Formula; Symmetry; Case; Theory; Result
CsCaHF₂; P4/mmm, No. 123; -; r2SCAN+rVV10; "crystal density 3.85 g cm⁻³; formation energy with respect to competing phases 2 meV per atom; E_coh 4.13 eV atom⁻¹"
CsSrBr₃; Pnma, No. 62; -; r2SCAN+rVV10; "crystal density 3.84 g cm⁻³; formation energy with respect to competing phases 19 meV per atom; E_coh 3.72 eV atom⁻¹"
PdAu₂; C2/m, No. 12; -; r2SCAN with the coupling to phonons; γ (r2SCAN) 2.43 mJ/(mol K²)
In₃Se₃Br; P3m1, No. 156; -; r2SCAN+rVV10, averaged at 300 K; average hole effective mass 0.90 m₀
LiLaSbAs; P4/nmm; -; DFT (r2SCAN); "crystal density 5.90 g cm⁻³; formation energy with respect to competing phases 5 meV per atom; E_coh 3.89 eV atom⁻¹; density of states at the Fermi level 0.06 per eV per atom"
ZrSb; P2₁3, No. 198; -; DFT (r2SCAN); formation energy from the elements -0.81 eV atom⁻¹
Zn₂TeS; I4̄2d, No. 122; -; DFT (r2SCAN); volume per atom 23.7 Å³/atom
AlZrF₇; Cmme, No. 67; temperature: 300; DFT (r2SCAN); "r2SCAN Boltzmann-transport lattice thermal conductivity κl along the best-conducting direction at 300 K 7.70 W/m·K; lowest directional κL at 300 K (r2SCAN) 4.28 W/m·K; lattice thermal conductivity anisotropy κ_max/κ_min at 300 K (r2SCAN) 1.8; isotopically pure average lattice thermal conductivity at 300 K (r2SCAN, BTE) 5.91 W/m·K; mean fractional phonon linewidth ⟨Γ/ω⟩ at T = 300 K from r²SCAN 2.8 %; off-diagonal fraction κOD/κL at 300 K (BTE, r2SCAN) 14 %"